DFT results

r2SCAN meta-GGA predicts that MnCrAl2B2 (C2/m) (remark: doubtful: it includes the strain energy of another functional's geometry) has an E_f of -0.3 eV atom⁻¹.